Simulation summary

- AgIrO3 [Fd-3m]: DFT-r2SCAN density 9.06 g/cm³, energy above competing phases 31 meV/atom, cohesive energy 4.31 eV/atom, states at Fermi level 0.44 per eV per atom